formula  symmetry  case  functional  remark  result  experiment
AgCuGe4N6  Amm2, #38  -  HSE  -  theoretical band gap 0.00 eV  -
FeCoPtNi  P2/m  -  GGA-PBEsol  -  density of states N(E) averaged over approximately EF ± 0.2 eV 0.881 states/eV per atom; average Fermi velocity 3.280 10⁵ m/s; DOS spin polarization near EF -55.34 %; largest local magnetic moment (spin contribution) 2.858 Bohr magnetons  -
SnAl2MgO6  P-3m1, #164  pressure: 4.5 GPa  r²SCANh  -  theoretical band gap 1.58 eV  -
Al2ScBP4  Imm2, #44  -  N12  -  density of states N(E) averaged over approximately EF ± 0.2 eV 0.238 states/eV per atom  -
InNaAs  C2/m, #12  (001) biaxial strain, ε = +1%  DFT-LDA  -  density of states N(E) averaged over approximately EF ± 0.2 eV 0.120 states/eV per atom  -
Au4Ag3InCo2  Amm2, #38  -  HSE  not the ground state  density of states N(E) averaged over approximately EF ± 0.2 eV 0.299 states/eV per atom; DOS spin polarization near EF -18.01 %; largest local magnetic moment (spin contribution) 2.416 Bohr magnetons  -
Hf3GeN2  P63/mmc, #194  -  MACE-MPA-0 (machine-learned potential)  -  C44 118.5 GPa; Poisson's ratio (Voigt–Reuss–Hill average) 0.296; polycrystalline longitudinal sound velocity 5.022 km s⁻¹; isotropic aggregate VS 2.704 km s⁻¹; ΘD (elastic) 372.2 K  -
PbCuPd2  Pmmn, #59  -  PET-OMat-S (machine-learned potential)  -  ΘD (elastic) 163.6 K  -
CoW5  Cmmm, #65  -1.5% axial strain in the [100] direction  HSE  doubtful  E_strain 4.485 meV atom⁻¹; σ_uniaxial (tensile > 0) -6.315 GPa  -
AgGdOSe  P4/nmm, #129  -  r²SCAN  -  ΔEf -2.14 eV atom⁻¹  -
LuAgRb2F6  Fm-3m, #225  -  GGA-PBEsol  -  ΔEf -2.87 eV atom⁻¹  -
Nb2WS4Se2  P3m1, #156  -  rev-vdW-DF2  -  mean atomic volume 20.3 Å³ per atom  -
AuNiCr2  P4/mmm, #123  +1.2% axial strain in the [110] direction  PET-OMat-S (machine-learned potential)  -  E_strain 1.824 meV atom⁻¹; σ_uniaxial (tensile > 0) 3.635 GPa  -
PbNb2O6  Pmma  -  AM05  -  theoretical smallest direct gap 2.474 eV  -
InAg4Ba2Ge3  P-4m2, #115  cell parameters taken from Ba2Ag4InSn3  r²SCAN  -  bulk modulus K 32 GPa  -
IrMn3  P63/mmc, #194  -  r²SCAN+rVV10  -  theoretical band gap 0.00 eV  IrMn3 (L12 (AuCu3 type), Pm-3m): band gap = 0 eV (metallic, no gap)
ordered Zn0.375Cd0.625S  Pm, #6  -  r²SCAN  -  direction-averaged hole mass mh (harmonic mean) 0.450 mₑ  -
Au2VZr3  Cm, #8  -  HSE  -  ΔEf -0.22 eV atom⁻¹  -
Sr3SiSe  Imma, #74  -  vdW-DF-C09  doubtful: the gap is so narrow that the bands may be inverted  direction-averaged hole mass mh (harmonic mean) 0.969 mₑ  -
C17H13F3O5S  P-1, #2  -  rVV10  -  maximum first-shell bond length around sulfur 1.612 Å  -
Bi4RuBr2  I4/m, #87  -  PET-OMat-S+D3(BJ) (machine-learned potential)  doubtful: the cell's symmetry or starting geometry may have kept it from a lower structure  mean atomic volume 30.1 Å³ per atom  -
SnIn2FeO6  R-3, #148  magnetic moments reversed on every other (10-10) plane  HSE  -  largest local magnetic moment (spin contribution) 3.544 Bohr magnetons  -
ordered Sn0.5Ge0.5  P63/mmc, #194  -  AM05  doubtful: it includes the strain energy of another functional's geometry  ΔEf 0.17 eV atom⁻¹  -
Pt2Fe  I41/amd, #141  -  r²SCAN  not the ground state  density of states N(E) averaged over approximately EF ± 0.4 eV 0.715 states/eV per atom; largest local magnetic moment (spin contribution) 3.407 Bohr magnetons  -
D1a Ni4W  -  -  HSE12s  -  theoretical band gap 0.00 eV  -
AgNi3Fe  Cmcm, #63  -  HSE  -  density of states N(E) averaged over approximately EF ± 0.2 eV 0.298 states/eV per atom; DOS spin polarization near EF -28.57 %; largest local magnetic moment (spin contribution) 3.475 Bohr magnetons  -
CuPtBa2Sb2  P-6m2, #187  (0001) biaxial strain, ε = -3%  MACE-MPA-0 (machine-learned potential)  -  mean atomic volume 28.8 Å³ per atom  -
Sr2Pt3Ag4  Fmmm  -  GGA-PBEsol  -  theoretical band gap 0.00 eV  -
C12H4F4Cl2O2  P-1  -  DD-RSH-CAM  -  theoretical band gap 4.55 eV  -
Hf2SnSe3Te3  P3m1  -  rev-vdW-DF2  -  mean atomic volume 28.4 Å³ per atom  -
CuAlPt2W2  P21/m, #11  (001) biaxial strain, ε = -3%  GGA-PBEsol  -  theoretical band gap 0.00 eV  -
Pt5Cr  Pm, #6  +2.4% axial strain in the [010] direction  HSE  -  theoretical band gap 0.00 eV  -